Calculated properties

AgBiTe2 in R-3m | PBEsol | D(E) averaged from about 0.2 eV below to about 0.2 eV above E$_{F}$ 0.200 states/eV per atom | mean carrier speed at the Fermi energy 5.476 10⁵ m/s | arithmetic mean of the Voigt and Reuss shear moduli 20.54 GPa | polycrystalline Young's modulus (Hill) 55.20 GPa | stiffness matrix element C11 86.65 GPa | stiffness matrix element C12 43.03 GPa